Formula & Space group & Case & Method & Remark & Result \\
\hline
EI fragmentation ZrCl$_2$(NH$_2$)$_2$ + e⁻ → [NH$_2$]⁺ + ZrCl$_2$(NH$_2$) + 2e⁻ (gas phase) & - & - & r2SCAN-D4//ωB97X-D3(BJ) & not checked against measurements & thermochemical threshold energy at 0 K 15.15 eV \\
bixbyite In$_2$O$_3$ & #206 & carbon-on-indium substitution, In site with C2 symmetry, +1 charge state, off-site C resembling an interstitial-vacancy pair, free-carrier scattering neglected, defect concentration 1×10²⁰ cm⁻³ & HSE06 (partly with r2SCAN force constants) + T-matrix and Boltzmann transport & the same calculation in r2SCAN missed its lab check on dopants that give free carriers; the defect's scattering is probably a little low; rough, as an atom is too loosely held to be harmonic & lattice thermal conductivity at 200 K 12.4 W/(m K); lattice thermal conductivity at 400 K 6.91 W/(m K); lattice thermal conductivity at 600 K 5.08 W/(m K) \\
Mo(NH2)(HF)F3 adsorbed on Mo/N-terminated β-Mo2N(001) & - & - & optB88-vdW//rev-vdW-DF2 & the same calculation in rev-vdW-DF2 missed its lab check & formation energy (against Mo(s), HF(g), NH3(g) and H2(g)) -5.80 eV \\
single Ti atom on free-standing ML 1H-WSe$_2$ with one empty Se column & - & - & rev-vdW-DF2 on r2SCAN+rVV10 geometries & the same calculation in r2SCAN+rVV10 missed its lab check & binding energy (at its deepest site, against the free atom, positive if bound) 4.75 eV; energy relative to the free atom (at the transition state for passing through) -2.38 eV; energy relative to an adatom on the pristine sheet (at its deepest site) -3.00 eV; energy relative to an adatom on the pristine sheet (at the transition state for passing through) -0.63 eV \\